Computed values

1. Cs₂Ga₂As₂O in C2/m, No. 12: WC hole mass (harmonic mean over directions) 1.427 m_e
2. MgYCuP₂ in P3m1, No. 156: rVV10 hole mass (harmonic mean over directions) 0.273 m_e
3. BaMg2S3 in Immm: WC hole mass (harmonic mean over directions) 0.479 m_e
4. Ag2B2SSe3 in C2: vdW-DF-cx (remark: doubtful) hole mass (harmonic mean over directions) 0.760 m_e
5. Rb₂TeO₂F₄ in C2/m, No. 12: r²SCAN (remark: doubtful) hole mass (harmonic mean over directions) 4.615 m_e
6. SbAs₅S₃Se₆ in Cm, No. 8: rev-vdW-DF2 (remark: doubtful: the gap is so narrow that the bands may be inverted) hole mass (harmonic mean over directions) 0.274 m_e
7. KRb₃CdP₂ in R3m, No. 160: SCAN+rVV10 hole mass (harmonic mean over directions) 2.481 m_e, energy of mixing from Rb4CdP2 and K4CdP2 in the R-3m structure 6.355 meV/atom
8. CsRbK2Pt2Te4 in C2: AM05 (remark: doubtful) hole mass (harmonic mean over directions) 1.108 m_e